r²SCAN predicts that PdFe (space group Pm-3m) (on the lattice of CoFe) has a computed band gap of 0.00 eV.